Computed values

formula, symmetry, functional, ratio of absorption cross-section to particle volume for a small sphere suspended in water at wavelengths of 400 to 700 nm [μm²/μm³], ratio of absorption cross-section to particle volume for a small sphere suspended in water at wavelengths of 700 to 1350 nm [μm²/μm³]
Sn5AsTe4, #139, r2SCAN+rVV10, 8.3, 1.4
Hf2NbC2, #15, r2SCAN meta-GGA, 15, 6.7
Ca2AgZn5, #63, r2SCAN meta-GGA, 21, 3.1
V2CuSb3, #115, r2SCAN meta-GGA, 8.3, 3.4
Mg4CuAu3, R-3m, r2SCAN meta-GGA, 8.8, 2.3
SrPd12P6, #166, r2SCAN meta-GGA, 20, 5.9
ZnAl5, #123, r2SCAN meta-GGA, 3.2, 1.0
Li6CdTl5, #71, r2SCAN meta-GGA, 9.6, 1.3
YAgAuZn, #216, r2SCAN meta-GGA, 32, 3.7
Ba3ZnGa, #63, r2SCAN+rVV10, 34, 6.8
Pd4Au3, #12, r2SCAN meta-GGA, 19, 4.6
YPtZn, #62, r2SCAN meta-GGA, 20, 5.0
Pd5AlSn, #123, r2SCAN meta-GGA, 17, 3.9
Ti2V2Ga3, Cmmm, r2SCAN meta-GGA, 14, 5.0
La2Pt4Ga3Ge, #115, r2SCAN meta-GGA, 23, 5.2
La2CuAgAs2O2, #115, r2SCAN meta-GGA, 4.9, 15